Calculated properties

r²SCAN + SOC + Boltzmann transport with a constant mean free path run on BaAl2 [Fd-3m], r2SCAN structure (remark: the same calculation in r2SCAN missed its lab check; the mean Hall coefficient's sign depends on the scattering that is assumed) finished: low-field ordinary Hall constant at 295 K (positive if hole-like) = 4.11 ×10⁻¹⁰ m³/C
ωB97M-V//r²SCAN+rVV10 run on adsorption system of CHF3 on hydroxylated Al2O3(0001) (α phase), 15.3 bridging OH nm^-2, molecularly adsorbed at 0.73 per nm² (remark: not checked against measurements) finished: ΔE_ads (negative means binding) = -0.42 eV
LDA on r²SCAN+rVV10 geometries run on unsupported (-111) nanosheet comprising 6 cationic layers of m-ZrO2 (P21/c), bare, doped with 1 La for Zr and 1 interstitial H per 44 Å² cell, dopants in the second cation layer (remark: the same calculation in r2SCAN+rVV10 missed its lab check) finished: ΔE_seg referenced to the film's central layers (negative if exothermic) = -0.071 eV per La
DD-RSH-CAM run on zinc-blende InP [F-43m], interstitial Fe (remark: a lower state may be missing; less sure for a partly filled d or f shell; this method missed its lab check) finished: charge-state transition level (+2/+1) referenced to the VBM = 1.41 eV, charge-state transition level (+2/+1) under the CBM = 0.05 eV
LAK on r²SCAN geometries run on a-In-Ga-O (cation ratio In:Ga = 3:1), O atom (bonded to 3 In and 1 Ga at 2.10 to 2.41 Å), defect-free quenched configuration #4 (remark: such values missed their lab check; a learned potential made the glass) finished: ¹⁷O NMR quadrupolar coupling parameter C_Q = 3.55 MHz
rev-vdW-DF2 run on Al(CH3)2F(ads) on Rh(111) (remark: some starts fell apart, so it may be short-lived) finished: nearest surface Rh distance from adsorbate Al = 2.45 angstrom, nearest surface Rh distance from adsorbate C = 2.18 angstrom, maximum Al-C bond length within the adsorbate = 2.29 angstrom, adsorbate Al–F bond length = 1.67 angstrom
r²SCAN-D4//ωB97X-D3(BJ) run on gas-phase electron-impact dissociative ionization CH3CF3 + e⁻ → CF3CH2⁺ (rearranged) + H + 2e⁻, parent molecule: 1,1,1-trifluoroethane finished: thermochemical threshold at 0 K = 13.31 eV
RPBE on rescaled rev-vdW-DF2 geometries run on layer of atomic N on the Ir(111) surface, 5.2 N/nm² (remark: the same calculation in rev-vdW-DF2 missed its lab check on pure metals; metastable, as a structure with two adatoms bonded lies lower) finished: mean adsorption energy per N atom (N taken from gaseous NH3 minus 3/2 H2, negative if exothermic) = 1.08 eV
DFT-r2SCAN run on a-Ga-Zn-O (cation ratio Ga:Zn = 1:5), O atom (bonded to 4 Zn; 2.79 Å from the defect) at an O vacancy holding two H (charge 0; as two H on metals; the missing O was bonded to 4 Zn; nearest metals Zn at 1.7 Å, Zn at 1.8 Å, Zn at 2.8 Å, Zn at 2.9 Å and Zn at 3.7 Å) (remark: such values missed their lab check; a learned potential made the glass) finished: ¹⁷O NMR quadrupolar coupling parameter C_Q = 2.28 MHz, asymmetry parameter of the nuclear quadrupole interaction = 0.59
DFT-PBEsol run on Co (cobalt) [No. 225], free-standing (100) nanofilm (thickness 0.52 nm), thickness of 3 atomic planes finished: N(E_F) = 1.58 states/(eV atom)
r²SCAN+rVV10 run on unsupported (111) nanosheet comprising 2 cationic layers of m-HfO2 (P21/c), F substituted for O at 2 F per O, 4 O replaced per 49 Å² on each face (remark: not checked against measurements; it may have no barrier to the lower form; only metastable) finished: out-of-plane distance between metal-ion layers 1 and 2, numbered from each free surface and averaged over the two = 2.820 angstrom
DFT-HSE06 run on InGaZnO4 (IGZO) [No. 10], V_In–V_O, Ga and Zn ordered in rows, charge 0, spin 1/2, on the In site with 6 O at a mean 2.19 Å and the O site with 3 In and 1 Zn at a mean 2.12 Å, about Cs symmetry, nucleus: Ga with 5 O at 1.87 to 2.17 Å, 4.81 Å from the atom with the most spin, mean of 2 alike (remark: the isotropic part lacks core polarization) finished: ⁶⁹Ga A-tensor eigenvalue of least magnitude = -2.63 MHz, middle principal value of A(⁶⁹Ga) by magnitude = -3.23 MHz, ⁶⁹Ga A-tensor eigenvalue of largest magnitude = -3.28 MHz